First-principles data

optB88-vdW gives YPb3 (Pm-3m) (remark: doubtful) a DOS within ~0.2 eV of EF of 0.577 states/eV per atom.
PBE predicts that Pb2CGe (P63mc, #186) has a DOS within ~0.2 eV of EF of 0.385 states/eV per atom.
LDA gives NiAs-type MoN (P63/mmc) (+1% biaxial strain in the (0001) plane, other dimensions held) a DOS within ~0.2 eV of EF of 0.473 states/eV per atom and a Fermi velocity averaged over the Fermi surface of 6.856 10⁵ m/s.
r²SCAN+rVV10 gives TiMoTe2Se2 (P-6m2, #187) a DOS within ~0.2 eV of EF of 0.438 states/eV per atom.
LDA gives HfZrAlN3 (P3m1) a DOS within ~0.2 eV of EF of 0.167 states/eV per atom.
PBE gives Mn2AlAs3 (P-6m2, #187) (pressure: 9 GPa) a DOS within ~0.2 eV of EF of 0.640 states/eV per atom.
PBE predicts that CrB (Cmcm) has a DOS within ~0.2 eV of EF of 0.661 states/eV per atom and a Fermi velocity averaged over the Fermi surface of 3.403 10⁵ m/s.
PBE predicts that Ta2Nb3C5 (P-6m2) has a DOS within ~0.2 eV of EF of 0.793 states/eV per atom.
PW91 predicts that ZrCuP (P-62m) (remark: doubtful) has a DOS within ~0.2 eV of EF of 0.421 states/eV per atom.
PBEsol predicts that AuInTe2 (P3m1, #156) has a DOS within ~0.2 eV of EF of 0.234 states/eV per atom.
rSCAN predicts that WHfO4 (I-4m2, #119) (pressure: 5 GPa) has a DOS within ~0.2 eV of EF of 0.345 states/eV per atom.
r²SCAN predicts that PdPb2 (I4/mcm, #140) (pressure: 1 GPa) has a DOS within ~0.2 eV of EF of 0.472 states/eV per atom.
RPBE gives TiWAl4 (Amm2) (+2% uniaxial strain along [001], other dimensions held) a DOS within ~0.2 eV of EF of 0.618 states/eV per atom.
PBEsol predicts that Ta5CN4 (R-3m) has a DOS within ~0.2 eV of EF of 0.373 states/eV per atom.
r²SCAN predicts that IrNi3Cu2Al4 (P3m1, #156) has a DOS within ~0.2 eV of EF of 0.492 states/eV per atom.
LAK gives VWN2 (R-3m, #166) (remark: doubtful) a DOS within ~0.2 eV of EF of 0.779 states/eV per atom and a Fermi velocity averaged over the Fermi surface of 4.454 10⁵ m/s.